DFT results

Fe6PdNi5 [Cmmm, orthorhombic] by HSE (remark: doubtful: it includes the strain energy of another functional's geometry) -> heat of formation -0.17 eV/atom
PtGaGe [F-43m, cubic] by MACE-MPA-0 (machine-learned potential) -> heat of formation -0.48 eV/atom